formula, symmetry, system, theory, remark, mean phonon-defect scattering rate at 0.5 THz (force-constant perturbation only) [ns⁻¹], mean phonon-defect scattering rate at 1 THz (force-constant perturbation only) [ns⁻¹], mean phonon-defect scattering rate at 1.5 THz (force-constant perturbation only) [ns⁻¹], mean phonon-defect scattering rate at 2 THz (force-constant perturbation only) [ns⁻¹], mean phonon-defect scattering rate at 3 THz (force-constant perturbation only) [ns⁻¹], mean phonon-defect scattering rate at 4 THz (force-constant perturbation only) [ns⁻¹]
rhombohedral GaInZnO4, R3m, "K on the In site, ordered approximant, net defect charge -2 e, 1×10²⁶ defects/m³, e-ph scattering omitted", HSE06 (partly with r2SCAN force constants) + T-matrix and Boltzmann transport, "the same calculation in r2SCAN missed its lab check on dopants that give free carriers; the defect's scattering is probably a little low; the real, disordered material conducts heat much less well", 0.022, 0.36, 20, 11, 56, 78